WC predicts that Be4Si3CN8 (space group C2) (-2.4% uniaxial strain along [001]) has a calculated bandgap of 3.53 eV.
DFT-PBEsol gives HfRhAu2 (space group P4/mmm) (remark: without LO-TO splitting) an ω_max(Γ) of 180 cm^-1.
DFT-HSE06 predicts that Cu4MnSe4 (space group I-42m) (at 16 GPa) has a calculated bandgap of 0.00 eV.
AM05 gives BaCd2Sb (space group P4mm) (on the lattice of BaIn2Sb) a density of states within about 0.2 eV of the Fermi energy of 0.528 states/eV per atom, an average band velocity magnitude at EF of 4.299 10⁵ m/s, an isotropically averaged Drude plasma energy of 3.115 eV, an ab-plane unscreened plasma frequency of 3.270 eV, a Drude plasma frequency for light polarized along c of 2.781 eV and an orientation-averaged ρλ product of 27.60 10⁻¹⁶ Ω m².
DFT-PBEsol predicts that Sr2Pd3 (space group Immm) has a density of states within about 0.2 eV of the Fermi energy of 0.358 states/eV per atom, a Hill shear modulus of 27.38 GPa, an isotropic Young's modulus in the Voigt–Reuss–Hill (VRH) scheme of 72.75 GPa, a VRH Poisson's ratio of 0.329, a polycrystalline longitudinal elastic wave velocity vl of 3.846 km s⁻¹ and a polycrystalline transverse sound velocity of 1.942 km s⁻¹.
DFT-HSE06 predicts that CuAl5 (space group P-3m1) has a density of states within about 0.2 eV of the Fermi energy of 0.344 states/eV per atom.
SevenNet-l3i5 (machine-learned potential) gives Rh3Sn (space group I4/mmm) a mean atomic volume of 15.7 Å3/atom.
HSEsol gives HfZrRu2Sb2 (space group P-4m2) (-1.2% uniaxial strain along [110]) a calculated bandgap of 0.00 eV.
SevenNet-0 (machine-learned potential) gives AgZnPO4 (space group I-4) (-1.6% biaxial strain in the (001) plane) an E_strained − E_unstrained of 1.271 meV/atom and a mean biaxial stress (tension positive) of -0.844 GPa.
r2SCAN+D3(BJ) gives HfZrS2Te2 (space group Cm) (+1% biaxial strain in the (100) plane) a distance from S to its farthest first-shell neighbor of 2.571 angstrom and a lattice strain Δd/d0 of the (100) planes of -0.498 %.
TM gives BaB2SiO6 (space group R-3) a calculated lowest direct bandgap of 4.987 eV.
AM05 predicts that VB4 (space group C2/m) has a density of states within about 0.4 eV of the Fermi energy of 0.319 states/eV per atom.